Simulation summary

HSE06+D3 run on Ag2HgS2Se2Sn (C2, No. 5) finished: ΔHf = -0.3 eV per atom
HSE06 hybrid DFT run on BiHoS3 (Pnma, No. 62) (remark: 4f levels left out) finished: calculated E_gap = 2.4 eV
HSEsol run on Cd3Hg8OsS4Te8 (Cm, No. 8) finished: ΔHf = -0.2 eV per atom
r2SCAN meta-GGA run on Cd2MgSSe2(310) (Cc, No. 9) finished: surface energy γ = 0.4 J/m^2
r2SCAN meta-GGA run on GaPtZn (Pnma, No. 62) finished: ΔHf = -0.6 eV per atom
RPBE run on LiPt2Te3 (P-3m1), (0001) surface finished: Ead of O using RPBE = 1.707 eV, energy of adsorption of OOH (GGA-RPBE) = 4.05 eV, RPBE ΔΔE_ads (O − OOH) = -2.34 eV
DFT (PBEsol) run on Ca3Pd2(11-20) (R-3, No. 148) finished: surface energy γ = 0.8 J/m^2
HSE06 hybrid DFT run on Sn3WO6 (C2/c), carriers: electrons finished: HSE06 minimum same-k energy spacing from the lowest conduction band to the next near the conduction band minimum (up to 5 eV) = 0.04 eV